Calculated properties

Formula; System; Theory; Remark; Average Bader charge of C atoms in the interlayer [e]; Closest C-Cu approach [angstrom]
fcc Cu(111)/C/fcc Cu(111) junction with 3 C atoms per nm²; listed from the bottom up, close-packed rows parallel, the two leads aligned; r2SCAN; an idealized interface; -0.61; 2.08